Calculated properties

crystal	symmetry	functional	mean distance d_avg of the 6 nearest atoms from the Tl site [Å]
monoclinic thallium selenide (Tl2Se3)	C2/c, No. 15	r²SCAN	2.875
monoclinic TlSbF6	C2/m, No. 12	GGA-PBEsol	2.758
TlNaTeBr4Cl2	C2	HSE	3.345